First-principles data

DFT (r2SCAN) run on Ru₂RhNi₂Ga₅ (No. 166), +1% axial strain along [0001] at fixed cross-section finished: N(E) within ~0.2 eV of E_F = 0.390 states/eV per atom, strain energy E_s = 1.063 meV/atom, σ (uniaxial, tension positive) = 2.957 GPa
r2SCAN+rVV10 run on Ta₅W₂ (No. 12) finished: N(E) within ~0.2 eV of E_F = 0.871 states/eV per atom
LAK run on V₂B (No. 140), P = 5 GPa finished: N(E) within ~0.2 eV of E_F = 0.534 states/eV per atom
vdW-DF3-opt1 run on AgZnTe2 (I-42d), +3% uniaxial strain along [110] finished: N(E) within ~0.2 eV of E_F = 0.651 states/eV per atom
vdW-DF-cx run on PtIrCu₂Al₆ (No. 156) finished: N(E) within ~0.2 eV of E_F = 0.209 states/eV per atom
WC run on CaO₂ (calcium dioxide) (No. 225) (remark: doubtful: a missing or small moment may come from starting with too little spin, or none) finished: N(E) within ~0.2 eV of E_F = 2.005 states/eV per atom, Fermi-surface average of v_F = 2.119 10⁵ m/s
DFT (r2SCAN) run on Ga₅N₃P₂ (No. 160), +3% biaxial strain parallel to (0001), zero out-of-plane strain finished: N(E) within ~0.2 eV of E_F = 0.043 states/eV per atom, strain energy E_s = 22.75 meV/atom, half-trace of the in-plane stress tensor (compression negative) = 7.771 GPa
DFT (PBEsol) run on CuAlSeTe (No. 160) finished: N(E) within ~0.2 eV of E_F = 0.232 states/eV per atom, Fermi-surface average of v_F = 3.497 10⁵ m/s
r2SCAN+D3(BJ) run on AsTe (No. 225) finished: N(E) within ~0.2 eV of E_F = 0.468 states/eV per atom, Fermi-surface average of v_F = 16.13 10⁵ m/s
TM run on Lu6In2N (Fm-3m), on the lattice of Sc6In2N finished: N(E) within ~0.2 eV of E_F = 0.741 states/eV per atom
DFT (PBEsol) run on RuPd₂Si₄ (No. 166) finished: N(E) within ~0.2 eV of E_F = 0.374 states/eV per atom
DFT (PBEsol) run on CoTi3Cu4 (P4mm), +5.4% shear strain between [110] and [001] finished: N(E) within ~0.2 eV of E_F = 1.030 states/eV per atom, strain energy E_s = 8.494 meV/atom, shear stress component = 3.970 GPa